Calculated properties

C3H7O2N (P-1); r²SCAN+rVV10; elastic stiffness C44 7.8 GPa; elastic stiffness C55 2.6 GPa; elastic stiffness C66 4.2 GPa; elastic stiffness C14 -3.0 GPa; elastic stiffness C15 -0.7 GPa; elastic stiffness C16 2.6 GPa
C7H8N2O4 (P-1); r²SCAN+rVV10; elastic stiffness C44 10.1 GPa; elastic stiffness C55 11.0 GPa; elastic stiffness C66 2.0 GPa; elastic stiffness C14 -2.3 GPa; elastic stiffness C15 2.3 GPa; elastic stiffness C16 0.4 GPa
Ag5TeS6 (C2/m); DFT-r2SCAN (remark: elastically unstable); elastic stiffness C46 -9.6 GPa
Sc2TiCo3 (Cmmm); DFT-r2SCAN; elastic stiffness C11 220 GPa; elastic stiffness C12 74.0 GPa; elastic stiffness C13 61.5 GPa; elastic stiffness C22 217 GPa; elastic stiffness C23 65.7 GPa; elastic stiffness C33 227 GPa
ThGeO4 (I41/a); DFT-r2SCAN; elastic stiffness C11 288 GPa; elastic stiffness C12 165 GPa; elastic stiffness C13 135 GPa; elastic stiffness C33 263 GPa; elastic stiffness C44 71.0 GPa; elastic stiffness C66 91.4 GPa
LaIr2B2C (I4/mmm); DFT-r2SCAN; elastic stiffness C11 318 GPa; elastic stiffness C12 204 GPa; elastic stiffness C13 165 GPa; elastic stiffness C33 342 GPa; elastic stiffness C44 60.7 GPa; elastic stiffness C66 156 GPa
Sc8IrGa2 (C2/m); DFT-r2SCAN; elastic stiffness C11 114 GPa; elastic stiffness C12 52.2 GPa; elastic stiffness C13 54.4 GPa; elastic stiffness C22 125 GPa; elastic stiffness C23 67.5 GPa; elastic stiffness C33 109 GPa
CeCo4B4 (P42/nmc); DFT-r2SCAN; elastic stiffness C11 428 GPa; elastic stiffness C12 142 GPa; elastic stiffness C13 121 GPa; elastic stiffness C33 453 GPa; elastic stiffness C44 63.5 GPa; elastic stiffness C66 141 GPa
Zr6RuO (P-1); DFT-r2SCAN; elastic stiffness C24 14.9 GPa; elastic stiffness C25 -8.4 GPa; elastic stiffness C26 2.6 GPa; elastic stiffness C34 0.3 GPa; elastic stiffness C35 -12.0 GPa; elastic stiffness C36 -1.1 GPa
MgZr2Pd2Zn2 (C2/m); DFT-r2SCAN; elastic stiffness C44 69.2 GPa; elastic stiffness C55 52.4 GPa; elastic stiffness C66 33.4 GPa; elastic stiffness C15 -8.8 GPa; elastic stiffness C25 -8.2 GPa; elastic stiffness C35 19.5 GPa
BaAu2Se2 (I41/amd); r²SCAN+rVV10 (remark: elastically unstable); elastic stiffness C11 65.7 GPa; elastic stiffness C12 6.7 GPa; elastic stiffness C13 24.4 GPa; elastic stiffness C33 97.2 GPa; elastic stiffness C44 -1.1 GPa; elastic stiffness C66 3.6 GPa
calcium pyroborate (Ca2B2O5) (P21/c); DFT-r2SCAN; elastic stiffness C44 46.4 GPa; elastic stiffness C55 32.2 GPa; elastic stiffness C66 35.2 GPa; elastic stiffness C15 -2.7 GPa; elastic stiffness C25 -0.3 GPa; elastic stiffness C35 10.5 GPa
HgZn3Se4 (Pmn21); r²SCAN+rVV10; elastic stiffness C44 20.1 GPa; elastic stiffness C55 20.2 GPa; elastic stiffness C66 22.6 GPa
YCu2Ga5 (Immm); DFT-r2SCAN; elastic stiffness C11 152 GPa; elastic stiffness C12 61.4 GPa; elastic stiffness C13 53.0 GPa; elastic stiffness C22 189 GPa; elastic stiffness C23 70.4 GPa; elastic stiffness C33 147 GPa
Sc4CuIn3 (P4/mmm); DFT-r2SCAN; elastic stiffness C11 107 GPa; elastic stiffness C12 59.5 GPa; elastic stiffness C13 63.6 GPa; elastic stiffness C33 103 GPa; elastic stiffness C44 62.2 GPa; elastic stiffness C66 52.9 GPa
YZn4Si2 (Cmmm); DFT-r2SCAN (remark: elastically unstable); elastic stiffness C11 187 GPa; elastic stiffness C12 54.8 GPa; elastic stiffness C13 42.8 GPa; elastic stiffness C22 177 GPa; elastic stiffness C23 53.1 GPa; elastic stiffness C33 181 GPa